Simulation summary

Compound & Symmetry & Theory & Mixing energy relative to CrPt3 and CrNi3 in the Pm-3m structure [meV/atom] & ν_VRH & Longitudinal wave velocity of the polycrystalline aggregate [km s⁻¹] & Transverse wave speed cT in a polycrystalline solid [km s⁻¹] & ΘD (elastic) [K] \\
\hline
orthorhombic Pt3Ni3Cr2 & Fmmm & PBEsol & -24.9 & 0.284 & 5.313 & 2.916 & 415.1 \\